Calculated properties

According to HSE06, a neutral Mo-on-vanadium antisite in orthorhombic Mo2 V1 (space group Cmcm) (36-atom cell, Mo-rich) (remark: doubtful: it includes the strain energy of another functional's geometry) has a formation energy of -0.23 eV.
According to HSE06+D3(BJ), a neutral vacancy on the Se sublattice (site 3 of 3) in trigonal Pt1 S1 Se3 Ta1 (space group P3m1) (24-atom cell, from the pure elements) (remark: doubtful: it includes the strain energy of another functional's geometry) has a formation energy of 2.39 eV.
According to vdW-DF-cx, a neutral vacancy on the Cd sublattice in orthorhombic Cd4 Hg2 S5 Te1 (space group C222) (24-atom cell, from the pure elements) (remark: doubtful: it includes the strain energy of another functional's geometry) has a formation energy of 3.10 eV.
At the HSE06 level, a neutral vacancy on the Ni sublattice (site 3 of 3) in orthorhombic Al6 Co1 Cu2 Ni3 (space group Amm2) (24-atom cell, from the pure elements) (remark: doubtful: it includes the strain energy of another functional's geometry) shows a formation energy of 1.28 eV.
At the LDA level, a neutral As-on-Ga antisite (site 5 of 5) in trigonal Al3 As2 Ga5 N6 (space group P3m1) (48-atom cell, from the pure elements) (remark: doubtful: it includes the strain energy of another functional's geometry) shows a formation energy of 2.74 eV.
According to HSE06, a neutral Mo-on-Nb antisite in ZrNbMoN3 (space group P-3m1) (48-atom cell, from the pure elements) (remark: doubtful: it includes the strain energy of another functional's geometry) has a formation energy of 2.03 eV.
According to r²SCAN+D3(BJ), a neutral vacancy on the S sublattice (next to 3 Zr) in trigonal Hf1 S1 Se3 Zr1 (space group P3m1) (48-atom cell, from the pure elements) has a formation energy of 4.33 eV.
According to r²SCAN, a neutral Te vacancy (6-fold site) in BiSb2Te4 (space group R-3m) (28-atom cell, from the pure elements) (remark: doubtful: it includes the strain energy of another functional's geometry) has a formation energy of -0.38 eV.
At the r²SCAN+SOC level, a neutral Rh-on-Pt antisite in hexagonal Pt1 Rh3 (space group P63/mmc) (24-atom cell, Pt-rich) (remark: doubtful: it includes the strain energy of another functional's geometry) shows a formation energy of -0.01 eV.
At the HSE06 level, a neutral Rh-on-Ge antisite (site 1 of 3) in tetragonal Ge4 La2 Mg1 Rh3 (space group P-4m2) (30-atom cell, from the pure elements) (remark: doubtful: it includes the strain energy of another functional's geometry) shows a formation energy of 1.42 eV.
At the MACE-MPA-0 (machine-learned potential) level, a neutral Pt-on-Mg antisite in tetragonal Mg2 Ni1 Pt9 (space group P4/mmm) (48-atom cell, from the pure elements) shows a formation energy of 2.27 eV.
According to LDA, a neutral Rh-on-Al antisite (next to 6 Al, 3 Co, 1 Cu and 1 Rh) in trigonal Al6 Co1 Cu2 Rh1 (space group P3m1) (30-atom cell, from the pure elements) (remark: doubtful: it includes the strain energy of another functional's geometry) has a formation energy of 0.99 eV.
According to PET-OMat-S (machine-learned potential), a neutral Mo-on-Mn antisite in trigonal Ga1 Mn1 Mo1 N1 (space group P-3m1) (32-atom cell, from the pure elements) has a formation energy of 0.56 eV.
According to r²SCAN+D3(BJ), neutral H in an interstitial position in tetragonal Ga3 V5 (space group I-4m2) (32-atom cell, V-rich) (remark: doubtful: the cell's symmetry or starting geometry may have kept it from a lower structure) has a formation energy of 0.36 eV.
At the r²SCAN level, a neutral Si-on-Co antisite (next to 2 Si and 6 V) in rhombohedral Co1 Si1 V1 (space group R-3m) (24-atom cell, from the pure elements) shows a formation energy of 0.46 eV.
At the r²SCAN level, a neutral vanadium-on-Ru antisite in tetragonal Ag2 Ru1 V1 (space group P4/nmm) (32-atom cell, from the pure elements) shows a formation energy of 0.77 eV.
At the PET-MAD-S 1.6 (machine-learned potential) level, a neutral Zn vacancy (site 3 of 3) in Sr5Zn6 (space group Cmmm) (33-atom cell, Sr-rich) shows a formation energy of 0.41 eV.
According to PBEsol, a neutral Co-on-As antisite in orthorhombic As1 Co1 O4 (space group Pnc2) (48-atom cell, from the pure elements) has a formation energy of 0.69 eV.
At the PET-OMat-S (machine-learned potential) level, a neutral K interstitial in K2P3 (space group Fddd) (40-atom cell, P-rich) shows a formation energy of 1.59 eV.
At the LDA level, a neutral vacancy on the Ag sublattice in monoclinic Ag2 Si4 Y3 (space group C2/m) (27-atom cell, from the pure elements) (remark: doubtful: it includes the strain energy of another functional's geometry) shows a formation energy of 1.33 eV.
According to LDA, a neutral vacancy on the Al sublattice (next to 2 As and 2 Sb) in orthorhombic Al3 As3 In1 Sb1 (space group Amm2) (32-atom cell, from the pure elements) (remark: doubtful: it includes the strain energy of another functional's geometry) has a formation energy of 3.29 eV.
According to PET-OMat-S (machine-learned potential), a neutral vacancy on the Ga sublattice (site 6 of 7) in rhombohedral Ga7 P6 Sb1 (space group R3m) (42-atom cell, from the pure elements) has a formation energy of 3.65 eV.
At the MACE-MPA-0 (machine-learned potential) level, a neutral O vacancy in K2TiRuO6 (space group Fm-3m) (40-atom cell, from the pure elements) shows a formation energy of 1.59 eV.
At the r²SCAN level, a neutral Te vacancy (3-fold site) in Ca2NiTe4O10Cl2 (space group P-1) (38-atom cell, from the pure elements) (remark: doubtful: it includes the strain energy of another functional's geometry) shows a formation energy of 6.64 eV.